[PBE] Pd (space group Fm-3m), (111) surface, 6.7 Å film: density of states within about 0.2 eV of the Fermi level = 2.541 states/eV per atom
[r2SCAN] orthorhombic Cr3AlO4Cl4 (space group Amm2, orthorhombic): net magnetic moment = 0.75 μB/atom
[rev-vdW-DF2] triclinic Hf2TiS6 (space group P-1, triclinic): volume = 21.1 Å³/atom
[AM05] (0001)-oriented corundum-type In2O3 surface, 7.3 Å thin film (remark: doubtful: it includes the strain energy of another functional's geometry): surface energy = 1.14 J/m2